The initial uptake of tricarbonyl(trimethylenemethane)ruthenium after the inhibitor 1-hexyne (100 Pa; a layer with a one-molecule gap in each cell wherever it stays) on bare Ru(0001) versus methylated amorphous SiO2 (a model of SiOCH), with 2.8 Si-CH3 and 1.4 OH per nm² (P_prec = 10 Pa) was studied in transition-state theory on r2SCAN+rVV10 (no better than guessing on published processes) (remark: this method missed its lab check on sticking probabilities; first steps on ideal surfaces, not a film's selectivity; one patch of a glass that a learned potential made; the slab may have a lower form; this approach missed its lab check on selectivity; uptake on Ru(0001) is rough; uptake on SiOCH may be too low), where its log10 of the ratio of the uptake rate on Ru(0001) to that on SiOCH at 150 °C equals -17.4.